V2AlC MAX phase [P63/mmc], Si substituting for V, 1 in 16 | r2SCAN+SOC | D(E) averaged from about 0.4 eV below to about 0.4 eV above EF 0.522 states/eV per atom
As2Ga3In4Sb5 [P1, triclinic], neutral antisite Ga on the As sublattice (Ga_As) (next to 1 Ga and 5 In), 28-atom cell, from the pure elements | DFT-LDA (remark: doubtful: it includes the strain energy of another functional's geometry) | E_form 0.41 eV
Bi4MgRh2 [R-3m, rhombohedral], (10-11) surface, 11.6 Å film | HSE06 hybrid DFT | work function φ 4.10 eV
ordered Hf0.25Zr0.75SSe [P3m1, trigonal], neutral missing Se atom (v_Se) (next to 1 Hf and 2 Zr), 36-atom cell | r2SCAN+SOC | theoretical maximum bandgap in the neighbourhood of the Fermi energy 1.160 eV | theoretical electronic gap between occupied and empty levels 0.000 eV
Au7Pd4 [P-1, triclinic] | r2SCAN meta-GGA | formation energy per atom -0.11 eV per atom
La2RuZn3 [R-3m, rhombohedral], neutral missing La atom (v_La), 24-atom cell, from the pure elements | r2SCAN meta-GGA | E_form 0.92 eV
MnRu7Si4 [Cc, monoclinic], far pair | r2SCAN meta-GGA | D(E) averaged from about 0.4 eV below to about 0.4 eV above EF 0.657 states/eV per atom | spin polarization near the Fermi level -1.14 % | net spin magnetisation per cell 6.399 μ_B | maximum site-projected spin moment 3.264 μ_B
MoNb7 [P4/mmm, tetragonal], neutral missing Nb atom (v_Nb) (site 2 of 4), 32-atom cell | r2SCAN meta-GGA | mean radial shift ⟨Δr⟩ of the defect's first neighbours (negative if inward) -0.032 Å | maximum host-atom displacement 0.046 Å
Co5Fe6Ni [P-3m1, trigonal], (10-10) surface, 6.9 Å film | DFT (PBEsol) | average nearest-neighbor distance 2.315 Å | z_max − z_min of the slab's atomic positions 5.507 Å | smallest interatomic separation 2.255 Å
AuC2SbTi4 [P-6m2, hexagonal], (11-20) surface, 4.7 Å film | PET-OMat-S (machine-learned potential) | surface energy σ 1.78 J/m²
Cu2GeS3 [Imm2, orthorhombic], S-site Sn (Sn_S) (next to 2 Cu and 2 Ge), 1 in 15 | r2SCAN meta-GGA (remark: doubtful: the average over energy may be far from the value at the Fermi level itself, and can even change the other way) | D(E) averaged from about 0.4 eV below to about 0.4 eV above EF 0.161 states/eV per atom
CdMn2Br6, S substituting for Br in a sheet, 1 in 24 | DFT (PBEsol) | substitutional energy 1.23 eV